First-principles data

1. bare siloxane-terminated α-quartz SiO2(0001), reaction MeOH → OMe* + H* (dissociative adsorption), 1.44 nm² cell: r2SCAN+rVV10 (remark: not checked against measurements) reaction energy referenced to the separated reactants, for the most favorable site found -0.78 eV
2. GaN(10-10) with each topmost Ga capped by one NH2 and each topmost N by one H, etch step *Ga + *NH + HF(g) + NH3(g) → *Ga-F + *NH-H + NH3(g) (HF splitting its H-F bond over Ga and NH, with NH3 as the proton's relay), 0.99 nm² cell: rev-vdW-DF2//r2SCAN+rVV10 (remark: not checked against measurements; other bonds change too) energy of reaction for infinitely separated reactants and products 0.03 eV, relative energy of the adsorbed product state (separated reactants = 0) -0.71 eV, desorption energy E_des of the volatile product 0.74 eV
3. dissociation of adsorbed CCHCHCHCO into adsorbed CCHCHCHC and O on Ir(100): r2SCAN+rVV10//rev-vdW-DF2 (remark: not checked against measurements) surface reaction energy ΔE, each adsorbate in its own cell -0.24 eV
4. the reaction Ru(C6H6)* → Ru(cyclo[CCHCHCHCHCH])* + H* on Al/Ru-terminated RuAl(110): optB88-vdW//rev-vdW-DF2 (remark: this method puts whole depositions too far uphill; an adsorbate's ring lies on the surface, and has nearly left its metal) surface reaction energy ΔE, each adsorbate in its own cell -0.17 eV
5. surface reaction CHCCCHCO_ads → CHCCCH_ads + CO_ads over Rh(100): optB88-vdW//rev-vdW-DF2 (remark: not checked against measurements) surface reaction energy ΔE, each adsorbate in its own cell -0.87 eV
6. bare monoclinic HfO2(-111), reaction SiMe3Cl → SiMe3* + Cl* (dissociative adsorption), 1.31 nm² cell: ωB97M-V//r2SCAN+rVV10 (remark: not checked against measurements; the product has a lower form) E_rxn (product vs. separated reactants) -2.37 eV
7. the reaction SiFI* → SiI* + F* on Mo/Si-terminated tetragonal MoSi2(110): optB88-vdW//rev-vdW-DF2 (remark: not checked against measurements) surface reaction energy ΔE, each adsorbate in its own cell 0.20 eV
8. surface reaction AlH(CH3)2(ads) → Al(CH3)2(ads) + H(ads) on Al/Ni-terminated NiAl(110) initially covered with PF3 at 3.2 per nm², 0.94 nm² cell: rev-vdW-DF2 (remark: this method puts whole depositions too far uphill) surface reaction energy ΔE, each adsorbate in its own cell -0.11 eV
9. the reaction ZrF4* + H* → ZrF3* + HF* on Al-terminated D023-ZrAl3(110): rev-vdW-DF2 (remark: this method puts whole depositions too far uphill) surface reaction energy ΔE, each adsorbate in its own cell 2.61 eV
10. the reaction NH3* + I* → NH2* + HI* on Si-terminated Mo5Si3(110): rev-vdW-DF2 (remark: not checked against measurements) surface reaction energy ΔE, each adsorbate in its own cell 1.13 eV
11. elementary step AlH(CH3)Cl* → Al(CH3)Cl* + H* on the Al/Cu-terminated η2-CuAl(001) surface, with cell axes ordered b < c < a: optB88-vdW//rev-vdW-DF2 (remark: this method puts whole depositions too far uphill) surface reaction energy ΔE, each adsorbate in its own cell 0.24 eV
12. dissociation of adsorbed Ru(cyclo[CH2CHCHCHCHCH]) into adsorbed Ru and adsorbed cyclo[CH2CHCHCHCHCH] on Ru(10-15) precovered with 11.8 O per square nanometre, 1.35 nm² cell: rev-vdW-DF2 (remark: this method puts whole depositions too far uphill; the layer rearranges into a higher form than its reference, and a lower one may exist; an adsorbed state may be short-lived; the search may have missed a lower arrangement of the layer) surface reaction energy ΔE, each adsorbate in its own cell 0.18 eV
13. Al(Me-amd)I2(ads) → AlI2(ads) + Me-amd(ads) on Al-terminated Ni2Al3(10-11), Me-amd: N,N'-dimethylacetamidinate: RPBE//rev-vdW-DF2 (remark: this method puts whole depositions too far uphill; an adsorbate has partly split) surface reaction energy ΔE, each adsorbate in its own cell -0.87 eV
14. bond-breaking step that turns adsorbed CH3CH(CH2)NCHCNC(CH3)CH3 into adsorbed CH3CH(CH)NCHCNC(CH3)CH3 plus hydrogen adatom on Co/Si-terminated CoSi2(110): rev-vdW-DF2 (remark: not checked against measurements) surface reaction energy ΔE, each adsorbate in its own cell 0.11 eV
15. reaction Al(N(CH3)2)Cl2* → Al(N(CH3)2)Cl* + Cl* on Al/Cu-terminated θ-CuAl2(101): r2SCAN+rVV10//rev-vdW-DF2 (remark: this method puts whole depositions too far uphill) surface reaction energy ΔE, each adsorbate in its own cell 0.10 eV
16. amorphous phase of In2O3, reaction In-O + H2S → In-SH + H-O of one molecule with one In-O bond, at one 2.32 Å bond picked for a low product, with the attacked In bonded to 5 O, and the leaving O to 4 In at angles of 90°, 105° and 135° to the bond: PBE0-D3(BJ) on r2SCAN+rVV10 geometries (remark: the same calculation in r2SCAN+rVV10 missed its lab check on reaction energies; a learned potential made the glass; other bonds change too; the search is unsure in glasses with a metal; the molecule falls apart with no barrier; includes a lasting rearrangement of the glass) product-state energy with the free molecule plus empty glass as the zero of energy (negative = more stable) 0.58 eV
17. BH3* → BH2* + H* on Mo(321) precovered with 10.8 F/nm², 1.11 nm² cell: r2SCAN+rVV10//rev-vdW-DF2 (remark: not checked against measurements; the layer rearranges into a higher form than its reference, and a lower one may exist) surface reaction energy ΔE, each adsorbate in its own cell -0.06 eV
18. dissociation of CH2CHCHC* into CHCHCHC* and H* on the Si-terminated HfSi(210) surface (lattice parameters b < c < a): rev-vdW-DF2 (remark: not checked against measurements) surface reaction energy ΔE, each adsorbate in its own cell -0.03 eV
19. slab of Ge(111) whose top-layer atoms are each capped with one H, etch step (*Ge)GeH3 → *GeH + GeH2(g) (GeH2 leaving; once the site has reacted with 2 H2), 1.25 nm² cell: RPBE//r2SCAN+rVV10 (remark: r2SCAN+rVV10 missed its lab check on desorption; may include the relief of strain in an etched pit) reaction energy (products separated) 1.22 eV
20. surface reaction CH2C(O)O(ads) + O(ads) → CHC(O)O(ads) + OH(ads) on Pt(111): optB88-vdW//rev-vdW-DF2 (remark: not checked against measurements) surface reaction energy ΔE, each adsorbate in its own cell 0.00 eV
21. amorphous phase of Si4O5N2, reaction Si-N + HCl → Si-Cl + H-N of one molecule with one Si-N bond, at one 1.73 Å bond picked as typical, with the attacked Si bonded to 2 O and 2 N, and the leaving N to 3 Si at angles of 107° and 129° to the bond: r2SCAN on r2SCAN+rVV10 geometries (remark: the same calculation in r2SCAN+rVV10 missed its lab check on reaction energies; a learned potential made the glass; the attacked bond doesn't fully break) product-state energy with the free molecule plus empty glass as the zero of energy (negative = more stable) 1.43 eV
22. bond-breaking step that turns adsorbed SiFN(CH3)2 into adsorbed SiN(CH3)2 plus fluorine adatom on Si/Ti-terminated Ti5Si3(0001): r2SCAN+rVV10//rev-vdW-DF2 (remark: not checked against measurements; run without spin, with rev-vdW-DF2's change with spin added; the program warned about an electronic state) surface reaction energy ΔE, each adsorbate in its own cell -0.72 eV
23. dissociation of adsorbed SiI3CH3 into adsorbed CH3 and SiI3 on Si-terminated ZrSi2(021) (lattice parameters c < a < b): rev-vdW-DF2 (remark: not checked against measurements) surface reaction energy ΔE, each adsorbate in its own cell -1.17 eV
24. amorphous phase of Ta2O5, reaction Ta-O + HBr → Ta-Br + H-O of one molecule with one Ta-O bond, at one 1.93 Å bond picked as typical, with the attacked Ta bonded to 5 O, and the leaving O to 2 Ta at an angle of 135° to the bond: PBE0-D3(BJ) on r2SCAN+rVV10 geometries (remark: the same calculation in r2SCAN+rVV10 missed its lab check on reaction energies; a learned potential made the glass; other bonds change too; the search is unsure in glasses with a metal; the molecule falls apart with next to no barrier; the attacked bond doesn't fully break; includes a lasting rearrangement of the glass) product-state energy with the free molecule plus empty glass as the zero of energy (negative = more stable) 1.54 eV